First-principles data

Formula  Case  Theory  Remark  Energy change on adsorption of the intact molecule (negative if bound) [eV]
TiN(111), with a full layer of O in the places of the next N, and H on one O in three, carrying the product of O-H* + Ru(EtCp)(NC4H4) → O-Ru(EtCp)* + pyrrole  H2 adsorbed, surface cell area 0.93 nm²  RPBE//r2SCAN+rVV10  not checked against measurements; the precursor's own reaction is doubtful  0.02